First-principles data

double perovskite Cs2F6InNa / DD-r2SCANH with spin-orbit coupling / offset of the lowest direct gap above the band gap computed with DD-r²SCANH: 0.00 eV
monoclinic Na2O2Zn [P21/c] / r2SCAN meta-GGA / calculated density: 3.68 g/cm^3 / formation energy ΔEcp relative to the most competing phases: -4 meV/atom / cohesive energy of the solid: 3.40 eV/atom
tetragonal BaLa2O2 [I4/mmm] / GGA-PBEsol / calculated density: 4.57 g/cm^3 / formation energy ΔEcp relative to the most competing phases: 124 meV/atom / density of states at the Fermi energy: 0.95 per eV per atom
Cu3AlSe4 [I-42m] / r2SCAN meta-GGA / net magnetic moment μ: 0.00 Bohr magnetons per atom
cubic LaPd4Sn12 [Im-3] / GGA-PBEsol / B0: 82 GPa
monoclinic Mo4Nb5Ti2 [C2/m] / r2SCAN meta-GGA / formation enthalpy: -0.07 eV/atom
(101)-oriented orthorhombic CrO5P surface [Pnma] / r2SCAN+rVV10 / γ_surf: 0.70 J m⁻²
orthorhombic GeMn2S4 [Pnma] / Meep, on r2SCAN with the gap of HSE06 / wire-grid PER at 248 nm: 27.1 dB / 248 nm transmittance as a wire-grid polarizer: 45 %